First-principles data

B3AlSb3As (space group Pmm2) / PBEsol / density of states within about 0.2 eV of the Fermi energy 0.059 states/eV per atom / Hill shear modulus 61.76 GPa / Young's modulus (Voigt–Reuss–Hill average) 151.6 GPa / polycrystalline Poisson's ratio ν (Hill average) 0.228 / theoretical Vickers hardness (Hv, empirical model) 9.325 GPa / longitudinal wave speed cL in a polycrystal 5.699 km/s
Ta3SnSi (space group Cmmm), lattice parameters set to Zr3SnSi values / r2SCAN (remark: doubtful) / density of states within about 0.2 eV of the Fermi energy 0.606 states/eV per atom